{"compound": "Pbca HfO2(001) on Fm-3m BaSe(100), fit 2", "method": "r²SCAN+rVV10 with HSE06 band edges", "valence-band edge of HfO2 above that of BaSe [eV]": -2.52, "conduction-band edge of HfO2 above that of BaSe [eV]": 0.821}
{"compound": "Fm-3m BaTe(100) on F-43m InP(110)", "method": "r²SCAN+rVV10 with HSE06 band edges", "valence-band edge of BaTe above that of InP [eV]": -0.0173, "conduction-band edge of BaTe above that of InP [eV]": 0.644}
{"compound": "hexagonal molybdenum disulfide (0001) covered by rhombohedral gallium oxide (0001)", "method": "r²SCAN+rVV10 with HSE06 band edges", "valence-band edge of Ga2O3 above that of MoS2 [eV]": -1.21, "conduction-band edge of Ga2O3 above that of MoS2 [eV]": 1.98}
{"compound": "Ruddlesden-Popper Ba2ZrS4(001) covered by cubic rubidium bromide (100)", "method": "r²SCAN+rVV10 with HSE06 band edges", "valence-band edge of RbBr above that of Ba2ZrS4 [eV]": -2.25, "conduction-band edge of RbBr above that of Ba2ZrS4 [eV]": 1.75}
{"compound": "R-3m BaNiF6(10-10) on P21 HfZrO4(001) [ferroelectric hafnia (100)]", "method": "r²SCAN+rVV10 with HSE06 band edges", "valence-band edge of BaNiF6 above that of HfZrO4 [eV]": -2.43, "conduction-band edge of BaNiF6 above that of HfZrO4 [eV]": -4.17}
{"compound": "tetragonal BST50(100) [perovskite (110)] covered by cubic potassium tantalate (110), coincidence cell 2", "method": "r²SCAN+rVV10 with HSE06 band edges", "valence-band edge of KTaO3 above that of BaSrTi2O6 [eV]": -0.238, "conduction-band edge of KTaO3 above that of BaSrTi2O6 [eV]": -0.114}
{"compound": "cubic gallium antimonide (110) covered by monoclinic PbTi3O7(100)", "method": "r²SCAN+rVV10 with HSE06 band edges", "valence-band edge of PbTi3O7 above that of GaSb [eV]": -2.26, "conduction-band edge of PbTi3O7 above that of GaSb [eV]": 0.410}
{"compound": "orthorhombic lanthanum scandate (001) covered by orthorhombic calcium zirconate (001)", "method": "r²SCAN+rVV10 with HSE06 band edges", "valence-band edge of CaZrO3 above that of LaScO3 [eV]": -0.363, "conduction-band edge of CaZrO3 above that of LaScO3 [eV]": -0.570}
{"compound": "Fm-3m BaO(100) on P4mm BaTiO3(110), fit 2", "method": "r²SCAN+rVV10 with HSE06 band edges", "valence-band edge of BaO above that of BaTiO3 [eV]": 1.66, "conduction-band edge of BaO above that of BaTiO3 [eV]": 1.61}
{"compound": "cubic aluminum phosphide (110) covered by tetragonal HgCdTe2(100) [zincblende (110)]", "method": "r²SCAN+rVV10 with HSE06 band edges", "valence-band edge of HgCdTe2 above that of AlP [eV]": 0.681, "conduction-band edge of HgCdTe2 above that of AlP [eV]": -1.15}
{"compound": "rhombohedral germanium telluride (11-20) covered by thortveitite-type indium disilicate (110)", "method": "r²SCAN+rVV10 with HSE06 band edges", "valence-band edge of In2Si2O7 above that of GeTe [eV]": -3.64, "conduction-band edge of In2Si2O7 above that of GeTe [eV]": 0.433}
{"compound": "hexagonal gallium nitride (10-10) covered by cubic zinc sulfide (110), coincidence cell 2", "method": "r²SCAN+rVV10 with HSE06 band edges", "valence-band edge of ZnS above that of GaN [eV]": 0.0577, "conduction-band edge of ZnS above that of GaN [eV]": 0.262}